{"formula": "ordered Zr₀.₅Ti₁.₅CoGe", "sg": "Pm", "xc": "r²SCAN", "remark": "doubtful: the cell and its end members may not have kept one structure", "Zr₂CoGe–Ti₂CoGe mixing energy (Pmc21 endmembers as reference) [meV atom⁻¹]": -6.710}